{"compound": "triclinic Cd3Hg3S2Se4", "space_group": "P1", "method": "GGA-PBEsol", "mixing energy relative to Cd3SSe2 and Hg3SSe2 in the Cc structure [meV per atom]": 1.025}